Computed values

Au substituting for Si at the Σ19 (331)[1-10] symmetric tilt grain boundary in diamond-cubic Si, most stable site, charge 0, one solute atom per 0.97 nm² / r²SCAN / smallest Au-Si spacing around the Au solute: 2.43 Å / Bader partial charge of the Au impurity atom: -1.03 e / Hirshfeld spin moment of the Au solute: 0.04 Bohr magnetons / Voronoi cell volume of the Au solute: 23.4 Å³